{"compound": "double perovskite Ba2CdOsO6", "method": "AM05", "magnetic moment per atom [μB per atom]": 0.2}
{"compound": "RbCuInF6", "space_group": "P-31m", "method": "HSE06", "remark": "doubtful: the run may have ended in a false, metastable or unconverged electronic or spin state", "magnetic moment per atom [μB per atom]": 0.1}
{"compound": "Co7Ir", "space_group": "P-6m2", "method": "r²SCAN", "magnetic moment per atom [μB per atom]": 1.6}
{"compound": "MoRuIrO6", "space_group": "P-3m1", "method": "rMS-RPBEl", "remark": "doubtful: the run may have ended in a false, metastable or unconverged electronic or spin state", "magnetic moment per atom [μB per atom]": 0.0}
{"compound": "Sr6FeCoC8", "space_group": "P-1", "method": "HSE06", "magnetic moment per atom [μB per atom]": 0.1}
{"compound": "La2FeAlO6", "space_group": "C2/m", "system": "+3% biaxial strain parallel to (001), zero out-of-plane strain", "method": "PBEsol", "magnetic moment per atom [μB per atom]": 0.5}
{"compound": "wolframite nickel(II) tungstate", "system": "ferromagnetic alignment", "method": "HLE16", "magnetic moment per atom [μB per atom]": 0.3}
{"compound": "Co2Ru4Ni6Cu3", "space_group": "C2/m", "system": "uniaxial strain ε = -1.5% along [010]", "method": "N12", "magnetic moment per atom [μB per atom]": 0.1}